| compound | space group | functional | result |
|---|---|---|---|
| Rb2Co2NpS4 | C2/m | r2SCAN meta-GGA | DOS at EF with SOC 0.26 per eV per atom |
| Ti10Ge3Sb3 | P-62m, #189 | r2SCAN meta-GGA | DOS at EF with SOC 0.69 per eV per atom |
| titanium vanadium antimonide (Ti3V3Sb2) | Pmm2, #25 | r2SCAN meta-GGA | DOS at EF with SOC 1.05 per eV per atom |
| Hf4PdPt3 | Pm | r2SCAN meta-GGA | DOS at EF with SOC 0.47 per eV per atom |
| Rh4IrGa5 | P4/mmm | r2SCAN meta-GGA | DOS at EF with SOC 0.31 per eV per atom |
| intermetallic CaIr6Al12 | R-3m, #166 | r2SCAN meta-GGA | DOS at EF with SOC 0.32 per eV per atom; SOC-corrected cohesive energy 5.14 eV atom⁻¹ |
| calcium zirconium iridium silicide (CaZrIr4Si4) | P4/mmm, #123 | r2SCAN meta-GGA | DOS at EF with SOC 0.22 per eV per atom; SOC-corrected cohesive energy 6.18 eV atom⁻¹ |
| intermetallic MnRhPtIn | I-4m2, #119 | r2SCAN meta-GGA | DOS at EF with SOC 0.17 per eV per atom |
| Y3Mg3IrCuAg | P-6, #174 | r2SCAN meta-GGA | DOS at EF with SOC 0.84 per eV per atom |
| YbNbF7 | P21/m | r2SCAN meta-GGA | DOS at EF with SOC 1.00 per eV per atom |
| intermetallic La6RuRh2Ir | R3, #146 | r2SCAN meta-GGA | DOS at EF with SOC 0.49 per eV per atom; SOC-corrected cohesive energy 5.19 eV atom⁻¹ |
| hafnium chromium silicide (Hf6CrSi2) | P-62m, #189 | r2SCAN meta-GGA | DOS at EF with SOC 0.68 per eV per atom; SOC-corrected cohesive energy 5.82 eV atom⁻¹ |
| intermetallic Zr3NiPt2Al3 | P-62m, #189 | r2SCAN meta-GGA | DOS at EF with SOC 0.25 per eV per atom; SOC-corrected cohesive energy 5.70 eV atom⁻¹ |
| Hf2TiNi2Pd2As4 | Pm, #6 | r2SCAN meta-GGA | DOS at EF with SOC 0.17 per eV per atom |
| Na4Np3TaN8 | R-3m | r2SCAN meta-GGA | DOS at EF with SOC 0.14 per eV per atom |
| intermetallic SrPd2Bi2 | P4/nmm, #129 | r²SCAN+rVV10 | DOS at EF with SOC 0.48 per eV per atom |
| intermetallic In5Ga5Bi | P-6m2, #187 | r2SCAN meta-GGA | DOS at EF with SOC 0.30 per eV per atom |
| gold tin arsenide (AuSn5As4) | I4/mmm, #139 | r2SCAN meta-GGA | DOS at EF with SOC 0.41 per eV per atom |
| Ta3Zn2N | P4132 | r2SCAN meta-GGA | DOS at EF with SOC 0.17 per eV per atom; SOC-corrected cohesive energy 5.66 eV atom⁻¹ |
| intermetallic VFe3Pt12 | P4/mmm, #123 | r2SCAN meta-GGA | DOS at EF with SOC 0.72 per eV per atom; SOC-corrected cohesive energy 5.36 eV atom⁻¹ |
| barium zinc protactinium oxide (Ba2ZnPaO6) | Fm-3m, #225 | r2SCAN meta-GGA | DOS at EF with SOC 0.37 per eV per atom |
| intermetallic Y2IrGa | P4/mmm, #123 | r2SCAN meta-GGA | DOS at EF with SOC 0.45 per eV per atom |
| intermetallic FeRhIrAl | F-43m, #216 | r2SCAN meta-GGA | DOS at EF with SOC 0.53 per eV per atom; SOC-corrected cohesive energy 5.63 eV atom⁻¹ |
| intermetallic Ta6NbMo5 | Cmmm, #65 | r2SCAN meta-GGA | DOS at EF with SOC 0.83 per eV per atom |